Compound  Space group  Method  Energy of mixing from CsAuBr3 and CsAuI3 in the I4/mmm structure [meV/atom]
Cs2Au2I5Br  Fmm2  DFT-r2SCAN  1.464